hexagonal AgAu [P-6m2, No. 187], (11-20) facet, slab thickness = 4.4 Å by MACE-MPA-0 (machine-learned potential) => surface energy 0.85 J/m²
tetragonal NiCo2Fe3 [P4/mmm, No. 123], (1 1 0) facet, slab thickness = 4.0 Å by EAM (force field) => surface energy 1.69 J/m²
orthorhombic ordered Mg0.5Zn0.5F2 [Cmmm, No. 65], (1 0 0) facet, slab thickness = 9.7 Å by PET-MAD-S 1.6 (machine-learned potential) => surface energy 0.65 J/m²
orthorhombic Mo2WTa [Cmm2, No. 35], (0 1 0) facet, slab thickness = 9.1 Å by GGA-PBEsol (remark: doubtful: it includes the strain energy of another functional's geometry) => surface energy 3.17 J/m²
monoclinic MoTa6 [C2/m, No. 12], (0 0 1) facet, slab thickness = 21.7 Å by GGA-PBE (remark: doubtful: it includes the strain energy of another functional's geometry) => surface energy 2.83 J/m²
CoSn2 [I4/mcm], (101) surface, 8.3 Å film by MACE-MPA-0 (machine-learned potential) => surface energy 0.79 J/m²
tetragonal Zr3Si [P4_2/n, No. 86], (1 0 0) facet, slab thickness = 10.9 Å by GGA-PBEsol => surface energy 2.06 J/m²
wurtzite zinc monoxide [P6_3mc, No. 186], (10-10) facet, slab thickness = 14.2 Å by Tersoff (force field) => surface energy 0.59 J/m²
orthorhombic zirconium(IV) oxide [Pnma, No. 62], (0 1 0) facet, slab thickness = 3.4 Å by GGA-PBEsol => surface energy 1.00 J/m² [experiment: ZrO2 (phase not stated): mean surface energy = 0.6 J/m²]
rutile-type tungsten(IV) oxide, (1 0 0) facet, slab thickness = 10.0 Å by r²SCAN => surface energy 1.80 J/m²
zinc-blende indium monophosphide, (1 1 0) facet, slab thickness = 6.2 Å by PET-OMat-S (machine-learned potential) => surface energy 0.62 J/m² [experiment: surface energy = 0.86 J/m² ((110) face, fracture surface energy)]
hexagonal close-packed elemental ruthenium, (0001) facet, slab thickness = 8.5 Å by PET-OMAD-S (machine-learned potential) => surface energy 2.76 J/m²